Simulation summary

At the rev-vdW-DF2 level, atomic N on the Si-terminated C49-TiSi2(021) surface (axes a < c < b, the most weakly bound atom of an adsorbed layer of 4.9 N atoms/nm² (4 per cell), with the others left on the surface, most stable site) (remark: the real surface would probably be partly covered by its own adatoms) shows a N height above the topmost atoms of the clean surface of 0.17 Å, a r(N–nearest Si) of 1.73 Å, a r(N–nearest Ti) of 2.26 Å, a r(N···N) to the closest other N in the layer of 2.72 Å and a Bader charge of the nitrogen atom of -2.03 e.
According to rev-vdW-DF2, adsorbed N on the stepped (10$\bar{1}$5) face of Ru (9.9 N/nm² adlayer (10 per cell), weakest-bound atom in its most stable position, in the presence of the other adatoms) (remark: metastable, as a structure with two adatoms bonded lies lower) has a N height above the topmost atoms of the clean surface of -0.13 Å, a r(N–nearest Ru) of 1.88 Å, a r(N···N) to the closest other N in the layer of 2.72 Å and a Bader charge of the nitrogen atom of -0.78 e.